Crystal; Space group; Method; Result
CdAl4Sb4S; R3m; hybrid DFT (HSE06); magnetic moment 0.0 Bohr magnetons per atom
gamma-Bi2MoO6; -; r2SCAN with the gap of HSE06, with independent particles; "largest principal static electronic refractive index n(0) 2.43; WDD single-effective-oscillator energy E_o 6.7 eV"
RbAg3Al2; Cmcm; DFT (r2SCAN); mean atomic volume 23 Å3/atom
Rb2LiScF6; Fm-3m; hybrid DFT (HSE06); calculated smallest direct band-gap energy E_g,dir 9.39 eV